DFT results

According to r²SCAN on r²SCAN+rVV10 geometries, an O atom (in a molecule with no bond to the surface; bonded to H and C; accepting an H bond from O, donating an H bond to O; one of 2 alike) of intact adsorbed ethylene glycol on α-cristobalite SiO<sub>2</sub> (101) with silanol number α<sub>OH</sub> = 4.9 nm⁻² (single silanols) (coverage 0.61 per nm²) has a ground-state q<sub>Bader</sub>(O) of -1.23 e, a Bader charge on O in the core-hole state, including the charge of the hole of -0.73 e, a Bader electrons gained by the adsorbate upon core-hole creation (overestimates the charge transfer) of 0.11 and a spread of the O 1s initial-state shifts across like atoms (highest minus lowest) of 0.10 eV.

According to r²SCAN on r²SCAN+rVV10 geometries, an O atom (in CH3AlClO3; bonded to H and O; accepting an H bond from O, donating an H bond to Cl) of the adsorbed product of the step O-AlMeCl* + O3 → O-AlCl(CH2-OOOH)* (earlier: AlMe2Cl monomer binds at O-H and loses Me as CH4) on hydroxyl-terminated α-Al<sub>2</sub>O<sub>3</sub>(0001) at a bridging OH coverage of 15.3 nm⁻² (coverage 0.73 per nm²) (remark: the product may have lower forms; less sure, as electrons probably drifted into a level that the hole pulls down) has a Bader charge on O in the core-hole state, including the charge of the hole of -0.50 e and a Bader electrons gained by the adsorbate upon core-hole creation (overestimates the charge transfer) of 0.12.

At the r2SCAN level, a pair made of Zr-site Sc and Zr-site Nb (Sc<sub>Zr</sub>–Nb<sub>Zr</sub>) in baddeleyite (ZrO<sub>2</sub>) (charge 0) shows an O QTAIM charge (single atom, 2.9 Å from the defect centre, higher-valued of 2 site types there) of -1.29 e, an O Bader charge (one atom, 3.0 Å from the defect center) of -1.33 e, a Zr Bader charge (one atom, 3.2 Å from the defect center) of 2.66 e, an O Bader charge (one atom, 3.2 Å from the defect center) of -1.31 e, an O Bader charge (one atom, 3.6 Å from the defect center) of -1.31 e and an O Bader charge (one atom, 3.8 Å from the defect center) of -1.35 e.

According to r²SCAN on r²SCAN+rVV10 geometries, a surface O atom (bonded to 2 Hf, and to Hf of the adsorbate; level with the adsorbate-free surface's top heavy atom) beside reacted HfCp(NMe2)3 (turned into C11H24HfN3 (with H from the slab, on Hf and O)) on hydroxyl-covered monoclinic HfO<sub>2</sub>(001) with a bridging OH density of 7.6 × 10¹⁴ cm⁻² (coverage 0.95 per nm²) (remark: other products may be lower) has a ground-state q<sub>Bader</sub>(O) of -1.30 e and a Bader charge on O in the core-hole state, including the charge of the hole of -0.79 e.

According to r²SCAN on r²SCAN+rVV10 geometries, a surface O atom (bonded to H and 2 La, and to Al of the adsorbate; donating an H bond to O; 0.1 Å above the adsorbate-free surface's top heavy atom) beside the adsorbed product of the step O-AlMe(OiPr)* + H2O → O-Al(OH)(OiPr)* + CH4 (earlier: AlMe2(OiPr) monomer binds at O-H and loses Me as CH4) on hydroxylated hexagonal La<sub>2</sub>O<sub>3</sub>(0001) (10.0 OH/nm²) (coverage 0.83 per nm²) (remark: one of several forms of this termination; the surface is metastable, as it has a lower form; the product may have lower forms) has a ground-state q<sub>Bader</sub>(O) of -1.49 e.